Compound & Symmetry & Functional & Result \\
\hline
HfZnGa & C2/m & r²SCAN & n(Hf 5d) per atom summed over filled states 3.3; centroid of the occupied Hf 5d PDOS (E$_{F}$ = 0) -2.21 eV; n(Zn 3d) per atom summed over filled states 9.9; centroid of the occupied Zn 3d PDOS (E$_{F}$ = 0) -7.74 eV; n(Ga 4s) per atom summed over filled states 1.1; centroid of the occupied Ga 4s PDOS (E$_{F}$ = 0) -7.36 eV \\
NaMgMnCl$_{6}$ & C2/c & r²SCAN+U & n(Mn 3d) per atom summed over filled states 5.0; VBM-referenced center of mass of the occupied Mn 3d partial DOS -3.77 eV; n(Cl 3p) per atom summed over filled states 5.6; VBM-referenced center of mass of the occupied Cl 3p partial DOS -2.03 eV \\
Sc$_{10}$Si$_{3}$As$_{3}$ & P$\bar{6}$2m & r²SCAN & n(As 4p) per atom summed over filled states 4.0; centroid of the occupied As 4p PDOS (E$_{F}$ = 0) -3.78 eV \\
CaY$_{15}$O$_{24}$ & C2 & r²SCAN & n(Y 4d) per atom summed over filled states 1.2; centroid of the occupied Y 4d PDOS (E$_{F}$ = 0) -1.89 eV; n(O 2p) per atom summed over filled states 4.9; centroid of the occupied O 2p PDOS (E$_{F}$ = 0) -1.32 eV \\
La$_{3}$YPt$_{8}$ & R3m & r²SCAN & n(La 5d) per atom summed over filled states 2.2; centroid of the occupied La 5d PDOS (E$_{F}$ = 0) -3.32 eV; n(La 4f) per atom summed over filled states 0.2; centroid of the occupied La 4f PDOS (E$_{F}$ = 0) -2.52 eV; n(Y 4d) per atom summed over filled states 1.9; centroid of the occupied Y 4d PDOS (E$_{F}$ = 0) -3.16 eV \\
NaCu$_{2}$(SeO$_{4}$)$_{2}$(OH)$_{2}$ & C2/m & r²SCAN & n(Cu 3d) per atom summed over filled states 9.1; VBM-referenced center of mass of the occupied Cu 3d partial DOS -2.53 eV; n(H 1s) per atom summed over filled states 0.3; VBM-referenced center of mass of the occupied H 1s partial DOS -6.81 eV; n(Se 4p) per atom summed over filled states 1.4; VBM-referenced center of mass of the occupied Se 4p partial DOS -6.39 eV \\
Sr$_{2}$Pd$_{3}$ZnGe$_{4}$ & P$\bar{4}$m2 & r²SCAN & n(Ge 4p) per atom summed over filled states 3.2; centroid of the occupied Ge 4p PDOS (E$_{F}$ = 0) -2.85 eV \\
Pd$_{5}$AuBi$_{2}$ & Pmma & r²SCAN & n(Bi 6p) per atom summed over filled states 3.1; centroid of the occupied Bi 6p PDOS (E$_{F}$ = 0) -4.09 eV \\
SrLaAgS$_{3}$ & Pnma & r²SCAN+rVV10 & n(Ag 4d) per atom summed over filled states 9.8; VBM-referenced center of mass of the occupied Ag 4d partial DOS -3.77 eV; n(La 5d) per atom summed over filled states 1.8; n(La 4f) per atom summed over filled states 0.2; VBM-referenced center of mass of the occupied La 4f partial DOS -1.50 eV; n(S 3p) per atom summed over filled states 5.0 \\
Ce$_{3}$NdPm$_{2}$N$_{6}$ & C2/m & r²SCAN & n(Ce 5d) per atom summed over filled states 1.6; centroid of the occupied Ce 5d PDOS (E$_{F}$ = 0) -2.92 eV; n(Ce 4f) per atom summed over filled states 1.0; centroid of the occupied Ce 4f PDOS (E$_{F}$ = 0) -1.12 eV; n(Nd 5d) per atom summed over filled states 1.6; centroid of the occupied Nd 5d PDOS (E$_{F}$ = 0) -2.67 eV \\
K$_{2}$Cu$_{3}$As$_{4}$O$_{12}$ & C2/m & r²SCAN+U & n(K 3p) per atom summed over filled states 6.0; VBM-referenced center of mass of the occupied K 3p partial DOS -11.60 eV; n(Cu 3d) per atom summed over filled states 9.2; VBM-referenced center of mass of the occupied Cu 3d partial DOS -3.28 eV; n(As 4s) per atom summed over filled states 0.9; VBM-referenced center of mass of the occupied As 4s partial DOS -7.60 eV \\
K$_{5}$Pb$_{2}$F$_{13}$ & C2/m & r²SCAN & n(F 2p) per atom summed over filled states 5.6; VBM-referenced center of mass of the occupied F 2p partial DOS -1.10 eV \\
RbU$_{3}$O$_{9}$ & Cmmm & r²SCAN+U & n(Rb 4p) per atom summed over filled states 6.0; VBM-referenced center of mass of the occupied Rb 4p partial DOS -10.61 eV; n(U 6d) per atom summed over filled states 1.6; VBM-referenced center of mass of the occupied U 6d partial DOS -3.99 eV; n(U 5f) per atom summed over filled states 2.4; VBM-referenced center of mass of the occupied U 5f partial DOS -2.47 eV \\
K2TiSi3O9 & P63/m & r²SCAN & n(K 3p) per atom summed over filled states 6.0; VBM-referenced center of mass of the occupied K 3p partial DOS -11.45 eV; n(Ti 3d) per atom summed over filled states 1.9; VBM-referenced center of mass of the occupied Ti 3d partial DOS -3.26 eV; n(Si 3p) per atom summed over filled states 0.9; VBM-referenced center of mass of the occupied Si 3p partial DOS -4.29 eV \\
Sr$_{2}$Ag & C2/m & r²SCAN & n(Ag 4d) per atom summed over filled states 9.9; centroid of the occupied Ag 4d PDOS (E$_{F}$ = 0) -5.06 eV \\
C$_{4}$H$_{12}$O$_{6}$P$_{2}$ & P$\bar{1}$ & r²SCAN+rVV10 & n(O 2p) per atom summed over filled states 5.0; VBM-referenced center of mass of the occupied O 2p partial DOS -2.79 eV \\